Simulation summary

Crystal, Space group, Theory, Bulk modulus B [GPa]
ordered SnSe0.5S0.5, P2_1/m, DFT (r2SCAN), 24
HfTiZnN, P63mc, DFT (r2SCAN), 150
L10 MnGa, P4/mmm, DFT (r2SCAN), 101
ZnSc2O2, I4/mmm, DFT (r2SCAN), 96